At the r²SCAN+rVV10 level, the reaction O-Sn(tBu)(NMe2)2* + H2O → O-Sn(tBu)(NMe2)(OH)* + HNMe2 (co-reactant's ligand exchange; following O-H* + Sn(tBu)(NMe2)3 → O-Sn(tBu)(NMe2)2* + HNMe2; the grafted Sn is bonded to one O of the surface) on hydroxylated rutile-phase SnO₂(110) bearing 4.7 terminal and 4.7 bridging OH groups per nm² (1.29 nm² cell) (remark: sensitive to the slab's thickness) shows a Bader charge of the reacting Sn atom at the transition state of 2.02 e, a Bader charge of the reacting N atom at the transition state of -1.21 e, a Bader charge of the reacting O atom at the transition state of -1.24 e and a Bader charge of the reacting H atom at the transition state of 0.56 e.